{"formula": "CuI(a) → Cu(a) + I(a) dissociation step on the Al-terminated (001) facet of θ-CuAl2", "xc": "harmonic transition-state theory on RPBE//rev-vdW-DF2", "remark": "the surface itself rearranges; the saddle has no imaginary mode on a rigid slab", "log₁₀(k_−1/s⁻¹), reverse step, per site with θ = 1 for each reacting adsorbate, T = 300 °C": 11.5}
{"formula": "the reaction PtCl2(CO)2* + SiCl3* → PtCl(CO)2* + SiCl4* on Si-terminated PtSi(011) (axes b < a < c)", "xc": "harmonic transition-state theory on optB88-vdW//rev-vdW-DF2", "remark": "the same calculation in rev-vdW-DF2 missed its lab check on barriers; a bond is so stretched that an adsorbate may be little more than its pieces; further bonds break past the saddle", "log₁₀(k_−1/s⁻¹), reverse step, per site with θ = 1 for each reacting adsorbate, T = 300 °C": 9.7}
{"formula": "Zn(C2H5)2F* → Zn(C2H5)2* + F* on Mo(110)", "xc": "harmonic transition-state theory on optB88-vdW//rev-vdW-DF2", "remark": "the same calculation in rev-vdW-DF2 missed its lab check on barriers; the path may not begin at the reactant's pose; no saddle was found on the path", "log₁₀(k_−1/s⁻¹), reverse step, per site with θ = 1 for each reacting adsorbate, T = 300 °C": 11.2}
{"formula": "reaction NH3* + Cl* → NH2* + HCl* on the Al/Ir-terminated IrAl(110) surface", "xc": "harmonic transition-state theory on optB88-vdW//rev-vdW-DF2", "remark": "the same calculation in rev-vdW-DF2 missed its lab check on barriers", "log₁₀(k_−1/s⁻¹), reverse step, per site with θ = 1 for each reacting adsorbate, T = 300 °C": 9.2}